Computed values

When phosphorus at the oxygen position in α-gallium oxide (charge state +5, P relaxed off-center, resembling an interstitial–vacancy pair) is calculated with DFT-PBEsol, the P–O distance for the 2 nearest O atoms among the neighbors of P and of its initial site is 1.56 Å, the P–O bond-stretching force constant k (2 closest O among the neighbours of P and of its original site) is 31.5 eV/Å², the P–Ga distance for the 2 nearest Ga atoms among the neighbors of P and of its initial site is 2.97 Å, the P–Ga bond-stretching force constant k (2 closest Ga among the neighbours of P and of its original site) is 2.5 eV/Å², the P···Ga contact distance for the 3rd to 4th closest of the Ga atoms adjacent to P or to its site before relaxation is 3.04 Å and the stretching constant k(P–Ga) for the 3rd–4th nearest Ga among atoms neighboring P or its starting site is 1.5 eV/Å².